Simulation summary

low-density a-InGaZnO4 (ρ = 4.75 g/cm³), Zn atom (bonded to 4 O; 3.11 Å from the defect) at an O vacancy holding one H (charge -1; as H on metal; the missing O was bonded to 2 In and 1 Ga; nearest metals Ga at 1.9 Å, In at 2.0 Å, In at 3.1 Å, Zn at 3.1 Å and In at 3.8 Å) | r2SCAN (remark: not checked against measurements; a learned potential made the glass; it may ionize in a larger cell; metals trap two of the electrons, and in HSE06 such forms are almost never as stable as charge +1; without the cell's charged background, about 0.2 eV higher per unit of positive charge; with the core hole its sign may differ) | initial-state Zn 1s binding-energy shift (relative to its element's mean in the defect-free film): -0.41 eV | initial-state Zn 1s binding-energy shift (relative to the same atom without the defect): -0.25 eV
amorphous 1:3:6 indium-gallium-zinc oxide, Zn atom (bonded to 4 O; 3.17 Å from the defect) at interstitial H (charge +1; as a hydroxyl; nearest metals Zn at 2.4 Å, Zn at 2.5 Å, Zn at 2.6 Å, Zn at 2.8 Å and Zn at 2.9 Å) | r2SCAN (remark: not checked against measurements; a learned potential made the glass; includes a lasting rearrangement of the glass; without the cell's charged background, about 0.2 eV higher per unit of positive charge; with the core hole its sign may differ) | initial-state Zn 1s binding-energy shift (relative to its element's mean in the defect-free film): 0.52 eV | initial-state Zn 1s binding-energy shift (relative to the same atom without the defect): 0.03 eV
non-crystalline In-Zn oxide of metal composition In:Zn = 2:1, Zn atom (bonded to 4 O; 3.04 Å from the defect) at an O vacancy holding one H (charge +1; as H on metal; the missing O was bonded to 2 In and 2 Zn; nearest metals In at 2.1 Å, Zn at 2.2 Å, Zn at 2.6 Å, In at 2.6 Å and Zn at 3.3 Å) | r2SCAN (remark: not checked against measurements; a learned potential made the glass; without the cell's charged background, about 0.2 eV higher per unit of positive charge; with the core hole its sign may differ) | initial-state Zn 1s binding-energy shift (relative to its element's mean in the defect-free film): 0.23 eV | initial-state Zn 1s binding-energy shift (relative to the same atom without the defect): 0.03 eV
non-crystalline In-Zn oxide of metal composition In:Zn = 1:5, Zn atom (neighbours O at 1.96, 2.02 and 2.03 Å; H at 1.66 Å; nearest metal Zn at 2.83 Å; 1.66 Å from the defect) at an O vacancy holding one H (charge +1; as H on metal; the missing O was bonded to 4 Zn; nearest metals Zn at 2.0 Å, Zn at 2.1 Å, Zn at 2.2 Å, Zn at 2.6 Å and Zn at 3.6 Å) | r2SCAN (remark: not checked against measurements; a learned potential made the glass; includes a lasting rearrangement of the glass; without the cell's charged background, about 0.2 eV higher per unit of positive charge; with the core hole its sign may differ) | initial-state Zn 1s binding-energy shift (relative to its element's mean in the defect-free film): 0.56 eV | initial-state Zn 1s binding-energy shift (relative to the same atom without the defect): 0.49 eV
non-crystalline In-Zn oxide of metal composition In:Zn = 1:3, Zn atom (bonded to 4 O; 3.63 Å from the defect) at an O vacancy (charge +2; the missing O was bonded to 2 In and 1 Zn; nearest metals In at 2.3 Å, Zn at 2.3 Å, In at 2.7 Å, Zn at 2.8 Å and Zn at 2.9 Å) | r2SCAN (remark: not checked against measurements; a learned potential made the glass; without the cell's charged background, about 0.2 eV higher per unit of positive charge; with the core hole its sign may differ) | initial-state Zn 1s binding-energy shift (relative to its element's mean in the defect-free film): 0.04 eV | initial-state Zn 1s binding-energy shift (relative to the same atom without the defect): 0.28 eV
amorphous 1:3:2 indium-gallium-zinc oxide, Zn atom (bonded to 4 O; 3.64 Å from the defect) at an O vacancy holding one H (charge -1; as H on metal; the missing O was bonded to 1 In, 1 Ga and 2 Zn; nearest metals Ga at 1.5 Å, Zn at 1.9 Å, Zn at 2.6 Å, In at 2.7 Å and Ga at 3.6 Å) | r2SCAN (remark: not checked against measurements; a learned potential made the glass; it may ionize in a larger cell; metals trap two of the electrons, and in HSE06 such forms are almost never as stable as charge +1; without the cell's charged background, about 0.2 eV higher per unit of positive charge; with the core hole its sign may differ) | initial-state Zn 1s binding-energy shift (relative to its element's mean in the defect-free film): 0.48 eV | initial-state Zn 1s binding-energy shift (relative to the same atom without the defect): 0.60 eV
amorphous 1:1:4 indium-gallium-zinc oxide, Zn atom (bonded to 5 O; 3.52 Å from the defect) at an O vacancy holding one H (charge -1; as H on metal; the missing O was bonded to 4 Zn; nearest metals Zn at 1.5 Å, Zn at 1.7 Å, In at 2.1 Å, Zn at 2.7 Å and Zn at 3.3 Å) | r2SCAN (remark: not checked against measurements; a learned potential made the glass; it may ionize in a larger cell; metals trap two of the electrons, and in HSE06 such forms are almost never as stable as charge +1; without the cell's charged background, about 0.2 eV higher per unit of positive charge; with the core hole its sign may differ) | initial-state Zn 1s binding-energy shift (relative to its element's mean in the defect-free film): -0.33 eV | initial-state Zn 1s binding-energy shift (relative to the same atom without the defect): 0.13 eV
amorphous 2:1:2 indium-gallium-zinc oxide, Zn atom (bonded to 4 O; 3.13 Å from the defect) at an O vacancy (charge +2; the missing O was bonded to 3 In; nearest metals In at 2.2 Å, In at 2.9 Å, In at 3.0 Å, Zn at 3.1 Å and Ga at 3.6 Å) | r2SCAN (remark: not checked against measurements; a learned potential made the glass; without the cell's charged background, about 0.2 eV higher per unit of positive charge; with the core hole its sign may differ) | initial-state Zn 1s binding-energy shift (relative to its element's mean in the defect-free film): 0.73 eV | initial-state Zn 1s binding-energy shift (relative to the same atom without the defect): 0.00 eV
amorphous 1:2:1 indium-gallium-zinc oxide, Zn atom (with a share of the trapped electrons; neighbours O at 1.89, 1.98 and 2.04 Å; nearest metal Ga at 2.38 Å; 3.44 Å from the defect) at an O vacancy holding one H (charge -1; as H on metal; the missing O was bonded to 1 In, 2 Ga and 1 Zn; nearest metals Zn at 1.8 Å, In at 2.2 Å, Ga at 2.4 Å, Ga at 3.1 Å and Zn at 3.4 Å) | r2SCAN (remark: not checked against measurements; a learned potential made the glass; it may ionize in a larger cell; metals trap two of the electrons, and in HSE06 such forms are almost never as stable as charge +1; without the cell's charged background, about 0.2 eV higher per unit of positive charge; with the core hole its sign may differ) | initial-state Zn 1s binding-energy shift (relative to its element's mean in the defect-free film): 0.11 eV | initial-state Zn 1s binding-energy shift (relative to the same atom without the defect): 0.23 eV
non-crystalline Ga-Zn oxide of metal composition Ga:Zn = 1:5, Zn atom (bonded to 3 O; to 4 O without the defect; 1.71 Å from the defect) at an O vacancy (charge 0; the missing O was bonded to 1 Ga and 2 Zn; nearest metals Ga at 1.6 Å, Zn at 1.6 Å, Zn at 1.7 Å, Zn at 3.2 Å and Ga at 3.3 Å) | r2SCAN (remark: not checked against measurements; a learned potential made the glass; with the core hole its sign may differ) | initial-state Zn 1s binding-energy shift (relative to its element's mean in the defect-free film): 0.66 eV | initial-state Zn 1s binding-energy shift (relative to the same atom without the defect): 1.08 eV
amorphous 2:1:1 indium-gallium-zinc oxide, Zn atom (bonded to 3 O; to 4 O without the defect; 2.53 Å from the defect) at interstitial H (charge -1; as a hydroxyl; nearest metals Zn at 2.5 Å, Zn at 2.6 Å, In at 2.6 Å, In at 2.8 Å and Ga at 2.8 Å) | r2SCAN (remark: not checked against measurements; a learned potential made the glass; metals trap two of the electrons, and in HSE06 such forms are almost never as stable as charge +1; includes a lasting rearrangement of the glass; without the cell's charged background, about 0.2 eV higher per unit of positive charge; with the core hole its sign may differ) | initial-state Zn 1s binding-energy shift (relative to its element's mean in the defect-free film): 0.23 eV | initial-state Zn 1s binding-energy shift (relative to the same atom without the defect): 0.35 eV
amorphous 4:2:3 indium-gallium-zinc oxide, Zn atom (bonded to 4 O and 1 H; to 4 O without the defect; 1.96 Å from the defect) at interstitial H (charge -1; as H on metal; nearest metals Ga at 1.6 Å, Zn at 2.0 Å, In at 2.7 Å, Zn at 3.0 Å and Zn at 3.3 Å) | r2SCAN (remark: not checked against measurements; a learned potential made the glass; usually not the lowest form at this charge; without the cell's charged background, about 0.2 eV higher per unit of positive charge; with the core hole its sign may differ) | initial-state Zn 1s binding-energy shift (relative to its element's mean in the defect-free film): 0.37 eV | initial-state Zn 1s binding-energy shift (relative to the same atom without the defect): -0.29 eV